DFT results

the gas-phase reaction SiCl(CH3)3 + SiF(OSiH3)3 → SiF(CH3)3 + SiCl(OSiH3)3, second reactant: a molecular model of a fluoride; surface modeled: silica by PBE0-D3(BJ)//ωB97X-D3(BJ) (remark: not checked against measurements) => reaction enthalpy ΔHr (298 K) 13.0 kJ mol⁻¹